First-principles data

We ran r2SCAN+U+rVV10 fit to orders, Monte Carlo on KVMoF6 (space group Pmmm) and found that its antiferromagnetic ordering temperature T_N by total-energy mapping is 175 K.

When CrThN3 (space group P4mm) (transition: Néel) is calculated with r2SCAN fit to orders, Monte Carlo, the antiferromagnetic ordering temperature T_N by total-energy mapping is 179 K.

We ran r2SCAN+U fit to orders, Monte Carlo on RbFeF4 (space group P4/mbm) (transition: Néel) and found that its antiferromagnetic ordering temperature T_N by total-energy mapping is 184 K. Experimentally, RbFeF4 (phase not stated) has a Néel temperature of 133.8 K (single crystal, Mössbauer spectroscopy).

When Pb2CrWO6 (space group I4mm) (transition: Néel) is calculated with r2SCAN+U fit to orders, Monte Carlo, the antiferromagnetic ordering temperature T_N by total-energy mapping is 162 K.

When LiFeF4 (space group P-421m) (transition: Néel) is calculated with r2SCAN+U fit to orders, Monte Carlo, the antiferromagnetic ordering temperature T_N by total-energy mapping is 95 K.

We ran r2SCAN+U fit to orders, Monte Carlo on orthorhombic CrVO4 (transition: Néel) and found that its antiferromagnetic ordering temperature T_N by total-energy mapping is 28 K. Experimentally, CrVO4 (Cmcm) has a Néel temperature of 50 K (CrVO4 type, approximate).

When RbNiBr3 (space group Pm-3m) is calculated with r2SCAN+rVV10 fit to orders, Monte Carlo, the antiferromagnetic ordering temperature T_N by total-energy mapping is 599 K. As measured, RbNiBr3 (P63/mmc) has a Néel temperature of 23.5 K (single crystal, TN1, upper of two successive magnetic transitions, ESR).

When Ra2BiCoO6 (space group I4/mmm) (transition: Néel) is calculated with r2SCAN+U fit to orders, Monte Carlo, the antiferromagnetic ordering temperature T_N by total-energy mapping is 128 K.

We ran r2SCAN fit to orders, Monte Carlo on KLiMn2P2 (space group P4/nmm) (transition: Néel) and found that its antiferromagnetic ordering temperature T_N by total-energy mapping is 567 K.

When FeCrF7 (space group Imma) (transition: Néel) is calculated with r2SCAN+U fit to orders, Monte Carlo, the antiferromagnetic ordering temperature T_N by total-energy mapping is 39 K.

We ran r2SCAN+U fit to orders, Monte Carlo on Ni3FeO4 (space group Cmmm) (transition: Néel) and found that its antiferromagnetic ordering temperature T_N by total-energy mapping is 311 K.

When RbCoF4 (space group P21/c) is calculated with r2SCAN+U fit to orders, Monte Carlo, the antiferromagnetic ordering temperature T_N by total-energy mapping is 177 K.

When PbNi2F6 (space group Fm-3m) is calculated with r2SCAN+U fit to orders, Monte Carlo, the antiferromagnetic ordering temperature T_N by total-energy mapping is 219 K.

We ran r2SCAN+U+rVV10 fit to orders, Monte Carlo on Tl2CoMnCl6 (space group P4/mmm) and found that its antiferromagnetic ordering temperature T_N by total-energy mapping is 175 K.

We ran r2SCAN+rVV10 fit to orders, Monte Carlo on CsNaNi2F6 (space group Amm2) (transition: Néel) and found that its antiferromagnetic ordering temperature T_N by total-energy mapping is 281 K.

When Tl2NiMnCl6 (space group P4/mmm) is calculated with r2SCAN+U fit to orders, Monte Carlo, the antiferromagnetic ordering temperature T_N by total-energy mapping is 226 K.

We ran r2SCAN+U fit to orders, Monte Carlo on NiCoF5 (space group C2) and found that its antiferromagnetic ordering temperature T_N by total-energy mapping is 149 K.

When Ni(OH)2 (space group P-3m1) is calculated with r2SCAN+U+rVV10 fit to orders, Monte Carlo, the antiferromagnetic ordering temperature T_N by total-energy mapping is 17 K. When it is measured, the Néel temperature is 25.75 K (CdI2 type, bulk, adiabatic calorimetry).

We ran r2SCAN+U fit to orders, Monte Carlo on Co3F8 (space group P2) (transition: Néel) and found that its antiferromagnetic ordering temperature T_N by total-energy mapping is 88 K.

When CuMnSeI (space group I212121) (transition: Néel) is calculated with r2SCAN fit to orders, Monte Carlo, the antiferromagnetic ordering temperature T_N by total-energy mapping is 206 K.

When LiTlCoS2 (space group Imma) (transition: Néel) is calculated with r2SCAN fit to orders, Monte Carlo, the antiferromagnetic ordering temperature T_N by total-energy mapping is 144 K.

We ran r2SCAN+rVV10 fit to orders, Monte Carlo on KMn4AsSe3 (space group Amm2) (transition: Néel) and found that its antiferromagnetic ordering temperature T_N by total-energy mapping is 481 K.

We ran r2SCAN+U fit to orders, Monte Carlo on NiMnO2 (space group R-3m) (transition: Néel) and found that its antiferromagnetic ordering temperature T_N by total-energy mapping is 279 K.

We ran r2SCAN+U fit to orders, Monte Carlo on AgFe2OF5 (space group Pmma) and found that its antiferromagnetic ordering temperature T_N by total-energy mapping is 404 K.